Computed values

Formula, Symmetry, System, Theory, Remark, Result
beta-trisilicon tetranitride, "P6_3/m, no. 176", "phosphorus substitutional on nitrogen, charge +2, C3 symmetry, atom: the defect's P, with 1 N and 3 Si as neighbours", r2SCAN, -, maximum eigenvalue of the atom's 3×3 on-site Hessian block (all other atoms frozen) 29.3 eV/Å²; on-site force constant along the intermediate principal axis (all other atoms fixed) 29.3 eV/Å²; minimum principal value of the onsite force-constant tensor Φii (all other atoms clamped) 17.2 eV/Å²
germanium, -, "substitutional silicon atom adjacent to a substitutional nitrogen atom, at the measured lattice, charge 0, Cs symmetry, atom: the defect's N, with 1 Si and 2 Ge as neighbours", r2SCAN, -, maximum eigenvalue of the atom's 3×3 on-site Hessian block (all other atoms frozen) 18.3 eV/Å²; on-site force constant along the intermediate principal axis (all other atoms fixed) 11.1 eV/Å²; minimum principal value of the onsite force-constant tensor Φii (all other atoms clamped) 3.03 eV/Å²
monoclinic zirconium oxide, -, "hydrogen at an interstitial site adjacent to a carbon substitutional on oxygen, charge +3, at a 3-fold site of O, C1 symmetry, atom: the defect's H, with 1 C and 1 Zr as neighbours", r2SCAN, -, maximum eigenvalue of the atom's 3×3 on-site Hessian block (all other atoms frozen) 33.3 eV/Å²; on-site force constant along the intermediate principal axis (all other atoms fixed) 7.12 eV/Å²; minimum principal value of the onsite force-constant tensor Φii (all other atoms clamped) 3.99 eV/Å²; harmonic zero-point energy difference (H minus D) 95 meV
4H-SiC, P63mc, "C on Si's site next to P on Si's site, 4H polytype, charge +1, C1 symmetry, atom: the defect's P, with 4 C as neighbours", r2SCAN, -, maximum eigenvalue of the atom's 3×3 on-site Hessian block (all other atoms frozen) 30.7 eV/Å²; on-site force constant along the intermediate principal axis (all other atoms fixed) 29.8 eV/Å²; minimum principal value of the onsite force-constant tensor Φii (all other atoms clamped) 26.4 eV/Å²
magnesium monoxide, -, "hydrogen at an interstitial site adjacent to a magnesium vacancy, charge -1, C4v symmetry, atom: the defect's H, with 1 O as neighbours", r2SCAN, -, maximum eigenvalue of the atom's 3×3 on-site Hessian block (all other atoms frozen) 42.1 eV/Å²; on-site force constant along the intermediate principal axis (all other atoms fixed) 2.41 eV/Å²; minimum principal value of the onsite force-constant tensor Φii (all other atoms clamped) 2.39 eV/Å²; harmonic zero-point energy difference (H minus D) 88 meV
elemental silicon, -, "carbon at an interstitial site adjacent to a substitutional gallium atom, charge 0, C2v symmetry, atom: the defect's C, with 2 Si and 1 Ga as neighbours", r2SCAN, -, maximum eigenvalue of the atom's 3×3 on-site Hessian block (all other atoms frozen) 33.1 eV/Å²; on-site force constant along the intermediate principal axis (all other atoms fixed) 17.3 eV/Å²; minimum principal value of the onsite force-constant tensor Φii (all other atoms clamped) 3.25 eV/Å²
monoclinic hafnium dioxide, -, "nitrogen at an interstitial site adjacent to a tin substitutional on hafnium, charge 0, at a 3-fold site of O, C1 symmetry, atom: the defect's N, with 1 O, 1 Sn and 2 Hf as neighbours", r2SCAN, -, maximum eigenvalue of the atom's 3×3 on-site Hessian block (all other atoms frozen) 38.4 eV/Å²; on-site force constant along the intermediate principal axis (all other atoms fixed) 20.7 eV/Å²; minimum principal value of the onsite force-constant tensor Φii (all other atoms clamped) 6.86 eV/Å²
quartz (silicon(IV) oxide), "P3_221, no. 154", "oxygen interstitial adjacent to hydrogen at an interstitial site, charge +1, C1 symmetry, atom: the defect's H, with 1 O as neighbours", r2SCAN, -, maximum eigenvalue of the atom's 3×3 on-site Hessian block (all other atoms frozen) 34.2 eV/Å²; on-site force constant along the intermediate principal axis (all other atoms fixed) 7.88 eV/Å²; minimum principal value of the onsite force-constant tensor Φii (all other atoms clamped) 1.73 eV/Å²; harmonic zero-point energy difference (H minus D) 91 meV
ordered Hf0.5Zr0.5O2, "Pc, no. 7", "hydrogen at an interstitial site adjacent to a zirconium vacancy, polar orthorhombic phase, Hf and Zr in alternate (001) planes, charge -1, C1 symmetry, atom: the defect's O, with 1 O, 1 Zr and 2 Hf as neighbours", r2SCAN, -, maximum eigenvalue of the atom's 3×3 on-site Hessian block (all other atoms frozen) 24.3 eV/Å²; on-site force constant along the intermediate principal axis (all other atoms fixed) 14.9 eV/Å²; minimum principal value of the onsite force-constant tensor Φii (all other atoms clamped) 4.70 eV/Å²
beta-gallia, "C2/m, no. 12", "hydrogen at an interstitial site adjacent to a gallium vacancy, charge -1, at a 4-fold site of Ga, Cs symmetry, atom: the defect's H, with 1 O as neighbours", r2SCAN, -, maximum eigenvalue of the atom's 3×3 on-site Hessian block (all other atoms frozen) 44.7 eV/Å²; on-site force constant along the intermediate principal axis (all other atoms fixed) 2.83 eV/Å²; minimum principal value of the onsite force-constant tensor Φii (all other atoms clamped) 1.81 eV/Å²; harmonic zero-point energy difference (H minus D) 89 meV
wurtzite AlN, P63mc, "B on Al's site, charge 0, C3v symmetry, atom: the defect's B, with 4 N as neighbours", r2SCAN, -, maximum eigenvalue of the atom's 3×3 on-site Hessian block (all other atoms frozen) 16.1 eV/Å²; on-site force constant along the intermediate principal axis (all other atoms fixed) 14.8 eV/Å²; minimum principal value of the onsite force-constant tensor Φii (all other atoms clamped) 14.7 eV/Å²
alpha-aluminium oxide, "R-3c, no. 167", "aluminum vacancy adjacent to a silicon substitutional on aluminum, charge -2, C3 symmetry, atom: the defect's Si, with 6 O as neighbours", r2SCAN, -, maximum eigenvalue of the atom's 3×3 on-site Hessian block (all other atoms frozen) 28.8 eV/Å²; on-site force constant along the intermediate principal axis (all other atoms fixed) 28.7 eV/Å²; minimum principal value of the onsite force-constant tensor Φii (all other atoms clamped) 22.8 eV/Å²
zircon (ZrSiO4), -, "hydrogen at an interstitial site adjacent to a fluorine substitutional on oxygen, charge -1, C1 symmetry, atom: the defect's H, with 1 Si as neighbours", r2SCAN, a nearby empty level may soften the modes too much, maximum eigenvalue of the atom's 3×3 on-site Hessian block (all other atoms frozen) 18.7 eV/Å²; on-site force constant along the intermediate principal axis (all other atoms fixed) 6.43 eV/Å²; minimum principal value of the onsite force-constant tensor Φii (all other atoms clamped) 2.04 eV/Å²
bixbyite indium sesquioxide, -, "silicon substitutional on indium adjacent to a nitrogen substitutional on oxygen, charge 0, C1 symmetry, atom: the defect's Si, with 3 O and 1 N as neighbours", r2SCAN, the structure may be metastable in r2SCAN, maximum eigenvalue of the atom's 3×3 on-site Hessian block (all other atoms frozen) 32.5 eV/Å²; on-site force constant along the intermediate principal axis (all other atoms fixed) 29.7 eV/Å²; minimum principal value of the onsite force-constant tensor Φii (all other atoms clamped) 26.9 eV/Å²
hafnon (hafnium(IV) silicate), -, "hydrogen at an interstitial site adjacent to an oxygen vacancy, charge +1, Cs symmetry, atom: the defect's H, with 1 Si and 1 Hf as neighbours", r2SCAN, the H fills the vacancy, maximum eigenvalue of the atom's 3×3 on-site Hessian block (all other atoms frozen) 15.1 eV/Å²; on-site force constant along the intermediate principal axis (all other atoms fixed) 3.43 eV/Å²; minimum principal value of the onsite force-constant tensor Φii (all other atoms clamped) 2.10 eV/Å²; harmonic zero-point energy difference (H minus D) 67 meV
wurtzite BeO, P63mc, "B on Be's site next to a vacancy of Be, charge +1, C1 symmetry, atom: the defect's B, with 4 O as neighbours", r2SCAN, -, maximum eigenvalue of the atom's 3×3 on-site Hessian block (all other atoms frozen) 36.0 eV/Å²; on-site force constant along the intermediate principal axis (all other atoms fixed) 25.3 eV/Å²; minimum principal value of the onsite force-constant tensor Φii (all other atoms clamped) 23.3 eV/Å²
cubic Y2O3, Ia-3, "F on O's site next to N on O's site, charge 0, C1 symmetry, atom: the defect's F, with 4 Y and 1 O as neighbours", r2SCAN, -, maximum eigenvalue of the atom's 3×3 on-site Hessian block (all other atoms frozen) 9.18 eV/Å²; on-site force constant along the intermediate principal axis (all other atoms fixed) 4.83 eV/Å²; minimum principal value of the onsite force-constant tensor Φii (all other atoms clamped) 3.59 eV/Å²
gallium mononitride, -, "silicon substitutional on nitrogen, charge 0, Cs but nearly C3v symmetry, atom: the defect's Si, with 4 Ga as neighbours", r2SCAN, -, maximum eigenvalue of the atom's 3×3 on-site Hessian block (all other atoms frozen) 21.2 eV/Å²; on-site force constant along the intermediate principal axis (all other atoms fixed) 17.7 eV/Å²; minimum principal value of the onsite force-constant tensor Φii (all other atoms clamped) 14.3 eV/Å²
zinc-blende Si0.5Ge0.5, "F-43m, no. 216", "hydrogen at an interstitial site adjacent to a phosphorus substitutional on silicon, an ordered alloy, charge 0, C3v symmetry, atom: the defect's P, with 1 H and 4 Ge as neighbours", r2SCAN, may depend on the cell's size and k-points, maximum eigenvalue of the atom's 3×3 on-site Hessian block (all other atoms frozen) 15.1 eV/Å²; on-site force constant along the intermediate principal axis (all other atoms fixed) 15.1 eV/Å²; minimum principal value of the onsite force-constant tensor Φii (all other atoms clamped) 13.1 eV/Å²
cuprite dicopper oxide, -, "nitrogen substitutional on oxygen adjacent to a nitrogen substitutional on oxygen, charge -1, D2d symmetry, atom: the other of the defect's two N, with 4 Cu as neighbours", r2SCAN, a nearby empty level may soften the modes too much, maximum eigenvalue of the atom's 3×3 on-site Hessian block (all other atoms frozen) 21.8 eV/Å²; on-site force constant along the intermediate principal axis (all other atoms fixed) 21.6 eV/Å²; minimum principal value of the onsite force-constant tensor Φii (all other atoms clamped) 20.2 eV/Å²